C7H5F2NO (space group P21), at 2 GPa
functional: rVV10
calculated lowest direct bandgap: 3.590 eV

ZrVSnS6 (space group P3m1)
functional: rev-vdW-DF2
total magnetic moment per atom: 0.1 μ_B/atom